{"compound": "the reaction Rh(CH2CHCH2)2* + O* → Rh(CH2CHCH2)* + CH2CHCH2O* on Rh(111)", "method": "harmonic transition-state theory on r2SCAN+rVV10//rev-vdW-DF2", "remark": "the same calculation in rev-vdW-DF2 missed its lab check on barriers; only an estimate, as no saddle converged; the slab's lower magnetic state isn't used", "log10 of the forward rate constant in s⁻¹ at 200 °C, per site at unit coverages": -2.8, "log10 of the forward rate constant in s⁻¹ at 300 °C, per site at unit coverages": -0.1, "log10 of the forward rate constant in s⁻¹ at 400 °C, per site at unit coverages": 1.9, "log10 of the reverse rate coefficient in s⁻¹ per surface site at 300 °C, for unit coverages of the reacting species": 5.5}
{"compound": "Al(C2H5)(CH3)Cl···Zn(C2H5)(CH3) product complex formed by gas-phase ligand exchange between Al(CH3)2Cl and Zn(C2H5)2", "system": "singlet spin state", "method": "ωB97X-D3(BJ)", "r_Zn–C (bond formed during the reaction) [Å]": 2.13, "zinc-carbon bond order from Mayer analysis for the bond that the reaction forms": 0.64}
{"compound": "the reaction cyclo[C(CH2CH3)(SiH2)CHCHCHCH]* → cyclo[C(CH2CH3)(SiH)CHCHCHCH]* + H* on Si-terminated CoSi2(111)", "method": "RPBE//rev-vdW-DF2", "remark": "not checked against measurements", "reaction energy at infinite separation of the adsorbed species [eV]": -0.69}
{"compound": "wurtzite CoO(0001) with 5.7 bridging OH per nm² (a model of cobalt's native oxide) versus amorphous HfO2 with 6.7 OH per nm²", "system": "initial uptake of tetrakis(dimethylamido)hafnium after the inhibitor butanethiol (100 Pa; a layer with a one-molecule gap in each cell wherever it stays), precursor at 10 Pa", "method": "transition-state theory on optB88-vdW//r2SCAN+rVV10 (no better than guessing on published processes)", "remark": "r2SCAN+rVV10 missed its lab check on sticking probabilities; first steps on ideal surfaces, not a film's selectivity; one patch of a glass that a learned potential made; this approach missed its lab check on selectivity; this method nearly closes the oxide's gap; uptake on HfO2 is rough; uptake on oxidised Co may be too low", "log₁₀ of the uptake selectivity ratio, oxidized Co over HfO2, at 150 °C": -45.4, "log₁₀ of the uptake selectivity ratio, oxidized Co over HfO2, at 250 °C": -38.5, "log₁₀ of the uptake selectivity ratio, oxidized Co over HfO2, at 350 °C": -33.3}
{"compound": "α-quartz SiO2", "space_group": "P3221", "system": "Nb on Si's site, charge 0, spin 1/2, about C2 symmetry, nucleus: O with 2 Si at 1.61 Å, 4.26 Å from the atom with the most spin, mean of 2 alike", "method": "HSE", "¹⁷O principal hyperfine coupling constant (smallest in magnitude) [MHz]": -0.33, "principal component of A(¹⁷O) with the second-largest magnitude [MHz]": -0.44, "¹⁷O principal hyperfine coupling constant (largest in magnitude) [MHz]": -0.82, "core correction A1c to the ¹⁷O Fermi-contact hyperfine coupling [MHz]": -0.01}
{"compound": "otherwise clean Si (001)-2×1 surface with +1.5% in-plane lattice strain", "system": "reaction SiH3* → SiH2* + H* (decomposition of an adsorbed fragment; the group's H moves to a surface Si atom that is three or more bonds from its site, and its Si atom bonds to a surface Si atom that is two bonds from its site) at the two atoms of one dimer (Si-SiH3 and Si-H), surface cell area 2.44 nm²", "method": "RPBE//r2SCAN+rVV10", "remark": "r2SCAN+rVV10 missed its lab check on barriers; a bare dimer is flat rather than buckled in some state; a lower path may exist; a spin crossing wasn't calculated; on this stretched face a flat dimer may be lower", "reaction barrier [eV]": 1.12, "reverse barrier [eV]": 1.41}
{"compound": "the aqueous cleavage of the Ge-Ge bond of Ge(GeH3)(OH)2-GeH3 (a cluster model of germanium) by HF with acetic acid", "system": "3 further explicit waters, etchant at 1 mol/L, its parts already together, associative path", "method": "ωB97M-V/SMD//B3LYP-D4", "remark": "this method missed its lab check", "complexation free energy at 25 °C (reactant complex minus separated reactants) [kJ/mol]": 13.7, "ΔG(separated reactants → TS1) for Ge-F formation with 2 H transfers at 25 °C [kJ/mol]": 54.4, "Gibbs free energy at 25 °C of adduct intermediate Int1 referenced to the infinitely separated reactants [kJ/mol]": 7.5, "free energy of the second transition state (Ge–Ge bond breaking with hydrogen transfer) with respect to the isolated reactants at 25 °C [kJ/mol]": 126.9, "Gibbs free energy of the second intermediate (bond cleaved, new group on the central atom) relative to the separated reactants at 25 °C [kJ/mol]": 120.9, "Gibbs free energy of TS3 (2 H transfers) relative to the separated reactants at 25 °C [kJ/mol]": 125.8}
{"compound": "AbA BcB CbC BcB polytype of 4-layer MoS2", "system": "site letters run upward through the stack, cations lowercase and anions uppercase", "method": "r2SCAN+rVV10", "vertical distance between the adjacent surface atomic planes of layers 1 and 2, counted from the bottom [Å]": 3.097, "vertical distance between the adjacent surface atomic planes of layers 2 and 3, counted from the bottom [Å]": 3.109, "vertical distance between the adjacent surface atomic planes of layers 3 and 4, counted from the bottom [Å]": 3.117}